the reaction CH2CHCH2* → CH2CCH2* + H* on Ir(111) by harmonic transition-state theory on rev-vdW-DF2 (remark: this method missed its lab check on barriers) => log10(k1/s⁻¹), forward step, T = 200 °C 9.6, log10(k1/s⁻¹), forward step, T = 300 °C 10.1, log10(k1/s⁻¹), forward step, T = 400 °C 10.5, log10 kb (s⁻¹ per site, unit coverages) at 300 °C 8.9
H-covered Si(110), reaction Ga(CH3)3(g) + H* → Ga(CH3)2* + CH4(g) (exchange with a surface group; the two bonds swap partners) at a surface Si atom, 1.25 nm² cell by transition-state theory on HSE06-D3(BJ)//r2SCAN+rVV10 with a ωB97M-V cluster correction (remark: not checked against measurements) => log10(r/s⁻¹) per free site from the gas at 1 Torr and 400 °C -8.7, log10(r/s⁻¹) per free site from the gas at 1 Torr and 600 °C -6.6, log10(r/s⁻¹) per free site from the gas at 1 Torr and 800 °C -5.3, log10(r/s⁻¹) per free site from the gas at 1 Torr and 1000 °C -4.3, base-10 log of the elementary-step rate constant, in s⁻¹, from the adsorbed initial state at 400 °C 0.1, base-10 log of the elementary-step rate constant, in s⁻¹, from the adsorbed initial state at 600 °C 2.8
a 5-layer stack of MoSe2 in AbA BcB AbA BcB AbA stacking, sites lettered from the bottom, anions in capitals by optB86b-vdW (remark: not checked against measurements) => difference in mean electrostatic potential at the atomic sites (layer 2 minus layer 1, counted from the bottom) -39.4 mV, difference in mean electrostatic potential at the atomic sites (layer 3 minus layer 2, counted from the bottom) 47.6 mV, difference in mean electrostatic potential at the atomic sites (layer 4 minus layer 3, counted from the bottom) -47.6 mV, difference in mean electrostatic potential at the atomic sites (layer 5 minus layer 4, counted from the bottom) 39.4 mV
pristine (-111) facet of m-HfO2, surface Hf atom (bonded to 6 O, and to F of the adsorbate; 1.4 Å below the adsorbate-free surface's top heavy atom; one of 2 alike) beside reacted WF6 (split into F5W (on Hf and O) and F (on Hf)), adsorbed at a surface density of 0.76 × 10¹⁴ per cm² by HSE06 ΔSCF on r2SCAN+rVV10 geometries (remark: its lab check passed, but had no case like this; its calibration, in a metal, may not carry over; other products may be lower; less sure for a transition metal in a compound) => BE(Hf 4f7/2) relative to E_vac of the surface prior to adsorption (single-line experimental calibration) 21.70 eV